Computed values

When GeBi₂I₂ [R3̄m] ((0001)-plane biaxial strain: -1.2%) is calculated with PBE+D3(BJ) (remark: doubtful), the DOS within ~0.2 eV of E_F is 0.032 states/eV per atom.
When Li₃Au [Fm3̄m] is calculated with LDA (VWN), the DOS within ~0.2 eV of E_F is 0.338 states/eV per atom and the avg. Fermi velocity v_F is 7.056 10⁵ m/s.
We ran GGA-PBEsol on SiSn [P3m1] (+2% biaxial strain parallel to (112̄0), zero out-of-plane strain) and found that its DOS within ~0.2 eV of E_F is 0.177 states/eV per atom, its E(ε) − E(0) is 8.686 meV per atom and its mean in-plane stress σ_∥ (positive = tensile) is 2.506 GPa.
We ran GGA-PBEsol on Si₂CGe [Pmn2₁] ((001)-plane biaxial strain: +1.5%) and found that its DOS within ~0.2 eV of E_F is 0.180 states/eV per atom and its mean in-plane stress σ_∥ (positive = tensile) is 4.435 GPa.
We ran GGA-PBE on Ta2NbSi6 [C222] (-2% biaxial strain in the (001) plane) and found that its DOS within ~0.2 eV of E_F is 0.376 states/eV per atom, its E(ε) − E(0) is 16.08 meV per atom and its mean in-plane stress σ_∥ (positive = tensile) is -8.954 GPa.
We ran r²SCAN+rVV10 on PdNi₃GeSi₃ [Pm] (under uniaxial strain of +2% in the [010] direction) and found that its DOS within ~0.2 eV of E_F is 0.305 states/eV per atom.
When In₃GaBi₄ [Pmm2] is calculated with PBE+D4, the DOS within ~0.2 eV of E_F is 0.293 states/eV per atom.
We ran GGA-PBE on TaNb3VN5 [Cm] and found that its DOS within ~0.2 eV of E_F is 0.130 states/eV per atom.